First-principles data

ordered Sn0.25Si0.75 [Pmn21] (+3.6% shear strain between [010] and [100]) was studied in r²SCAN, where its nearest-neighbor distance averaged over all atoms equals 2.404 Å, its minimum distance from Si to its nearest neighbors equals 2.347 Å and its longest Si bond length in the first coordination shell equals 2.606 Å. Within PBE, NbO4W [Cmmm] (+2.25% uniaxial strain along [001], other dimensions held) is found to have a nearest-neighbor distance averaged over all atoms of 2.021 Å, a minimum distance from W to its nearest neighbors of 1.983 Å and a longest W bond length in the first coordination shell of 2.066 Å. BiInNi2 [Immm] (on the lattice of Ni2InSb) was studied in PBE, where its nearest-neighbor distance averaged over all atoms equals 2.717 Å and its average Bi-site bond length (14 nearest neighbors) equals 2.964 Å. Nb3Ga [Pm-3n] (on the lattice of V3Ga) was studied in PBEsol, where its nearest-neighbor distance averaged over all atoms equals 2.440 Å and its average Nb-site bond length (14 nearest neighbors) equals 2.755 Å. Within PBE, CuN2RbSc [P-4m2] (+3% uniaxial strain along [100], other dimensions held) is found to have a nearest-neighbor distance averaged over all atoms of 2.283 Å, a minimum distance from N to its nearest neighbors of 2.069 Å and a longest N bond length in the first coordination shell of 2.171 Å. Ni3PtRu4 [P4/mmm] (on the lattice of Fe4PtNi3) was studied in PBEsol, where its nearest-neighbor distance averaged over all atoms equals 2.487 Å and its average Ru-site bond length (12 nearest neighbors) equals 2.531 Å. Within PBEsol, GaN3ScY [P3m1] (on the lattice of YScInN3) is found to have a nearest-neighbor distance averaged over all atoms of 2.301 Å and an average Ga-site bond length (6 nearest neighbors) of 2.273 Å. Within PBEsol, Ga2MnO6Si [P-6m2] (on the lattice of MnGa2GeO6) is found to have a nearest-neighbor distance averaged over all atoms of 1.863 Å and an average Si-site bond length (5 nearest neighbors) of 1.793 Å. Au2NiPdSn4 [P-3m1] (+2.4% biaxial strain in the (0001) plane, other dimensions held) was studied in PBEsol, where its nearest-neighbor distance averaged over all atoms equals 2.691 Å, its minimum distance from Sn to its nearest neighbors equals 2.685 Å and its longest Sn bond length in the first coordination shell equals 2.866 Å. InGaAl2O6 [Cm] (+1% biaxial strain in the (001) plane, other dimensions held) was studied in PBE, where its nearest-neighbor distance averaged over all atoms equals 1.879 Å, its minimum distance from Ga to its nearest neighbors equals 1.939 Å and its longest Ga bond length in the first coordination shell equals 2.147 Å. NiO [Cmce] (on the lattice of SnO) was studied in rVV10, where its nearest-neighbor distance averaged over all atoms equals 1.938 Å and its average Ni-site bond length (4 nearest neighbors) equals 2.185 Å. Within PBEsol, ScN [F-43m] (on the lattice of InN) is found to have a nearest-neighbor distance averaged over all atoms of 2.159 Å and an average Sc-site bond length (4 nearest neighbors) of 2.159 Å.